Computed values

filled skutterudite CeFe4P12, S atom occupying a P lattice site, Δμ at the growth limit of lowest defect ΔHf
functional: r2SCAN with HSE06 band edges
remark: further charges may be stable
formation energy with Fermi level in mid gap: 1.17 eV